Calculated properties

compound & case & functional & remark & result \\
\hline
hydroxylated (001) surface of anatase TiO2 with 4.7 terminal OH groups per nm² & N atom (in C4H12N, which has no bond to the surface; bonded to 3 H and C; donating 2 H bonds to O) of reacted BuNH2 (turned into C4H12N (with H from the slab, with no bond to the surface)), coverage 0.78 × 10¹⁴ cm⁻² & r2SCAN+rVV10 & the real surface's full reconstruction is left out; other products may be lower & shortest bond length N-H 1.02 Å; longest bond length N-H 1.07 Å; bond length N-C 1.49 Å; shortest hydrogen-bond length from H to its acceptor (donated to O) 1.61 Å; height above the adsorbate-free surface's top heavy atom 1.7 Å \\
a-Al2O3 functionalized with OH at 7.2 groups/nm² & N atom (bonded to 2 H and N; donating an H bond to O) of intact adsorbed N2H4, coverage 0.90 × 10¹⁴ cm⁻² & r2SCAN+rVV10 & one small patch, and a learned potential made the glass; the surface is metastable, as it has a lower form & shortest bond length N-H 1.01 Å; longest bond length N-H 1.02 Å; bond length N-N 1.44 Å; hydrogen-bond length from H to its acceptor (donated to O) 2.05 Å; height above the adsorbate-free surface's top heavy atom 0.3 Å \\
NH2- and NH-covered beta-phase Si3N4(0001) (6.0 and 6.0 per nm², respectively) & N atom (in C4H14N3Ti; bonded to 2 H and Ti; donating an H bond to N) of the adsorbed product of the step N-Ti(NMe2)3* + NH3 → N-Ti(NH2)(NMe2)2* + HNMe2 (earlier: Ti(NMe2)4 binds at N-H and loses NMe2 as HNMe2), coverage 0.67 × 10¹⁴ cm⁻² & r2SCAN+rVV10 & the product may have lower forms & shortest bond length N-H 1.01 Å; longest bond length N-H 1.02 Å; bond length N-Ti 1.91 Å; hydrogen-bond length from H to its acceptor (donated to N) 2.27 Å; height above the adsorbate-free surface's top heavy atom 2.1 Å \\
O/TiN(111) (1 ML in bulk-continuation N sites, 1/3 of the O present as OH) & N atom (in NH3, which has no bond to the surface; bonded to 3 H; accepting an H bond from O) of reacted NH2 (turned into NH3 (with H from the slab, with no bond to the surface)), coverage 1.08 × 10¹⁴ cm⁻² & r2SCAN+rVV10 & an idealized termination; other products may be lower & shortest bond length N-H 1.01 Å; longest bond length N-H 1.02 Å; hydrogen-bond length from H to its acceptor (accepted from O) 1.50 Å; height above the adsorbate-free surface's top heavy atom 2.2 Å \\
AlN(0001) with 0.75 ML NH2 and 0.25 ML NH3 together capping every top Al atom & surface N atom (bonded to 2 H and Al; accepting 3 H bonds from N, donating an H bond to N; level with the adsorbate-free surface's top heavy atom) beside reacted HF (split into F (on Al) and H (on N)), coverage 1.00 × 10¹⁴ cm⁻² & r2SCAN+rVV10 & the slab has an unscreened polarization field; other products may be lower & shortest bond length N-H 1.01 Å; longest bond length N-H 1.02 Å; bond length N-Al 1.85 Å; hydrogen-bond length from H to its acceptor (donated to N) 2.23 Å; shortest hydrogen-bond length from H to its acceptor (accepted from N) 2.07 Å \\
α-cristobalite SiO2(101) with 4.9 single silanols per nm² & N atom (in C4H14N3Sn; bonded to 2 H and Sn; accepting an H bond from O) of the adsorbed product of the step O-Sn(NMe2)3* + NH3 → O-Sn(NH2)(NMe2)2* + HNMe2 (earlier: Sn(NMe2)4 binds at O-H and loses NMe2 as HNMe2), coverage 0.61 per nm² & r2SCAN+rVV10 & the product may have lower forms & shortest bond length N-H 1.01 Å; longest bond length N-H 1.02 Å; bond length N-Sn 2.04 Å; hydrogen-bond length from H to its acceptor (accepted from O) 1.72 Å; height above the adsorbate-free surface's top heavy atom 1.6 Å \\